First-principles data

crystal; space group; theory; result
dichromium pentoxide; P2_12_12_1, #19; r2SCAN+U; "other spins edge below the valence band top 1.06 eV; other spins edge above the conduction band bottom 1.10 eV"
LaZrTiIr2; I-4m2; r²SCAN; "electrons per atom (filled shells, La 5d) 2.2; band centre from the Fermi level (filled shells, La 5d) -2.23 eV; electrons per atom (filled shells, La 4f) 0.2; band centre from the Fermi level (filled shells, La 4f) -1.98 eV; electrons per atom (filled shells, Zr 4d) 3.1; band centre from the Fermi level (filled shells, Zr 4d) -2.53 eV"
perovskite gadolinium orthochromite; -; r2SCAN+U; "elastic constant (C44) 94.5 GPa; elastic constant (C55) 118 GPa; elastic constant (C66) 118 GPa"
C6H4Br2O2S; Cc, #9; r2SCAN+rVV10; "mean Bader basin volume (C) 8.8 Å³; mean Bader basin volume (H) 6.0 Å³; mean Bader basin volume (O) 13.5 Å³; mean Bader basin volume (S) 24.1 Å³; mean Bader basin volume (Br) 35.8 Å³"
Sc12TiIn3; P4/mmm, #123; r²SCAN; "shear modulus 39.9 GPa; Young's modulus 99.3 GPa; Poisson ratio 0.24; density 4.18 g/cm³; hydrostatic bulk modulus 64.6 GPa; universal anisotropy index 0.52"
Pd3Te2; P2_1/m, #11; r²SCAN; formation energy -0.31 eV/atom
Pt2InSn2; P6_3/mmc, #194; r²SCAN; "unscreened plasma energy of free electrons 5.70 eV; least unscreened plasma energy over polarisations 4.18 eV; lowest plasmon 14.05 eV; plasmonic quality −ε1/ε2 at 633 nm 0.10; sunlight absorbed by an opaque piece 37 %; daylight through a 10 nm film 26 %"
YbSeO4; Cmcm, #63; r²SCAN; formation energy -1.77 eV/atom